DFT results

| Compound | Case | Functional | Remark | ²⁷Al isotropic hyperfine coupling constant [MHz] | ²⁷Al dipolar hyperfine coupling b (A_∥ = a_iso + 2b) [MHz] |
|---|---|---|---|---|---|
| AlN | Sc(Al)-V(N) pair, charge +2, spin 1/2, about Cs symmetry, nucleus: Al with 3 N at 1.82 to 1.84 Å, 3.25 Å from the atom with the most spin, mean of 2 alike | r²SCAN on HSE06 geometries | the isotropic part lacks core polarization | 59.4 | 12.7 |